Calculated properties

Q: What does ωB97X-D3(BJ) give for the metathesis reaction ZrF₄ + SiH₂I₂ → ZrF₃I + SiH₂FI in the gas phase?
A: The Zr-F distance (reacting bond in the first reactant) is 1.90 Å, the Zr-F Mayer bond order (reacting bond in the first reactant) is 0.92, the Hirshfeld charge on the Zr in the first reactant is 1.06 e, the Si-I distance (reacting bond in the second reactant) is 2.41 Å, the Si-I Mayer bond order (reacting bond in the second reactant) is 1.18 and the Hirshfeld charge on the Si in the second reactant is 0.24 e.